Simulation summary

rhombohedral NaAg4Bi2 [R-3m]
functional: SCAN
density of states within about 0.2 eV of the Fermi energy: 0.283 states/eV per atom